Computed values

We ran r²SCAN+rVV10 on Y-doped polar orthorhombic ZrO2 (Pca2₁) with Y on 6.25% of cation sites and charge-compensating vacancies on 1.56% of O sites ((111) film with εxx = εyy = -1% in the film plane, one quasirandom Zr30Y2O63 supercell, monodomain, index 1 for the long axis, index 3 for the polarization direction relative to fluorite) (remark: not checked against measurements) and found that its elastic constant C11 is 380 GPa, its elastic constant C22 is 381 GPa, its elastic constant C33 is 373 GPa, its elastic constant C23 is 130 GPa, its elastic constant C13 is 125 GPa and its elastic constant C12 is 160 GPa.
When a free-standing (11-20) film of 6 cation layers cut from α (corundum, R-3c) Al2O3 (indexed on a 4.8 × 4.8 × 13.0 Å cell, at +2% biaxial strain, bare) is calculated with r²SCAN+rVV10 (remark: the same calculation in HSE06 missed its lab check; the k-mesh can miss a band edge), the ionisation energy (from the bulk band edge, mean of both faces) is 8.60 eV.
We ran r²SCAN with semicore states on an O atom (bonded to 1 In, 1 Ga and 2 Zn at 1.93 to 2.25 Å) in amorphous phase of In-Ga-Zn-O with 3:1:2 cation stoichiometry (no defects, quench #6) (remark: such values missed their lab check; a learned potential made the glass) and found that its quadrupole coupling C_Q of ¹⁷O is 1.57 MHz.
We ran PBEsol ΔSCF on r²SCAN+rVV10 geometries on a C atom (bonded to 3 H and Al; C-Al 1.95 Å) of intact adsorbed AlMe2Cl on hydroxylated (-111) face of monoclinic-phase HfO2 bearing 2.3 terminal and 2.3 bridging OH groups per square nanometer (at a coverage of 0.76/nm²) (remark: not checked against measurements) and found that its core-level C 1s binding-energy shift (relative to C bonded to 3 H and Al in gaseous AlMe2Cl) is -1.80 eV.
When the transformation of H2O2 plus Si(OH)2(SiH3)2 into Si(OH)2(OOH)(SiH3) plus SiH4 under aqueous conditions (1 M undissociated species in pure water, implicit solvent only) is calculated with ωB97M-V/SMD//B3LYP-D4 (remark: checked against only a few measurements), the Gibbs energy of reaction at 25 °C is -104.7 kJ/mol and the electronic energy of reaction is -101.2 kJ/mol.
We ran rev-vdW-DF2 on CCHCHC(a) → 2 CHC(a) over the Al/Ir-terminated IrAl(110) facet (remark: this method missed its lab check) and found that its activation barrier from the adsorbed reactant is 1.85 eV.
When the reaction Al(HCOO)3* → Al vacancy + Al(HCOO)3(g) at a top Al atom (originally bonded to 5 F) on surface site with coordination number 5 on α-AlF3(01-12) (1.92 nm² supercell) is calculated with RPBE//r²SCAN+rVV10 (remark: not checked against measurements; a state may be metastable), the desorption energy of the etch product is 2.27 eV.
When a pseudomorphic Ir film on Mo(110) is calculated with PBEsol (remark: the same calculation in r2SCAN+rVV10 missed its lab check on wetting), the energy per atom to add monolayer 1 from the unstrained bulk metal (negative if it wets) is -0.38 eV, the energy per atom to add monolayer 2 from the unstrained bulk metal is 0.56 eV, the energy per atom to add monolayer 3 from the unstrained bulk metal is 0.28 eV, the change in surface energy from the first monolayer, against the bulk metal is -0.87 J/m², the binding energy per atom of the first monolayer against free atoms (positive if bound) is 8.75 eV and the energy per atom to bury the first monolayer under the substrate's top layer is 0.39 eV.